First-principles data

L21 VNi2Ga | DFT (PBEsol) | refractive index n (λ = 193 nm) 1.704